Computed values

* C18H12Cl3OP [P-1, #2]: r2SCAN+rVV10 n-type DOS effective mass 6.9 mₑ, conduction-band effective DOS at 300 K 4.6e+20 per cm³, energy separation between the two lowest conduction bands 0.01 eV, hole eff. mass 7.2 mₑ, density-of-states mass m_d* for holes 6.4 mₑ, effective density of states in the valence band at 300 K 4.1e+20 per cm³
* SrUSn2S6 [R3, #146]: r2SCAN+rVV10 n-type DOS effective mass 26 mₑ, conduction-band effective DOS at 300 K 3.2e+21 per cm³, energy separation between the two lowest conduction bands 0.19 eV, hole eff. mass 3.9 mₑ, density-of-states mass m_d* for holes 5.2 mₑ, effective density of states in the valence band at 300 K 2.9e+20 per cm³